PET-OMAD-S (machine-learned potential) run on ScAlCO [R3̄m, rhombohedral], N_C, substitution level 1/8 finished: energy of substitution = -2.39 eV
DFT-PBE run on Zr₃RuW₂Si₃, slab model of the (010) surface, ~12 Å slab cut parallel to {10-10} of the hexagonal parent structure, with Pt occupying the outermost Si sites finished: WF = 4.12 eV
AM05 run on magnesium monoxide [P4₂/mnm, tetragonal], (100) facet, thickness t = 5.6 Å finished: ionization energy = 5.55 eV; vs measured: MgO (rock-salt, Fm-3m): ionisation energy 6.7 eV ((100) face)
DFT-PBE run on CoRhAl2 [P4/mmm], (110) surface, 8.3 Å film finished: magnetic moment per atom = 0.09 Bohr magnetons per atom
DFT-PBEsol run on hcp osmium, Cᵢ⁰, 36-site supercell finished: density of states N(E) averaged over approximately E_F ± 0.4 eV = 0.554 states/eV per atom
DFT-PBEsol run on ZrO2 [Pca21], (100) surface, 10.5 Å film finished: ionization energy = 7.34 eV
DFT-r2SCAN run on H₂CrO₂ [Cmc2₁, orthorhombic], atomically thin sheet, 2 layers thick (remark: not the ground state) finished: magnetic moment per atom = 0.80 Bohr magnetons per atom
DFT-HSE06 run on ordered MoS₁.₅Se₀.₅, P_S (site 2 of 3) in a sheet, with 8.33% phosphorus (remark: doubtful) finished: ionization energy = 5.87 eV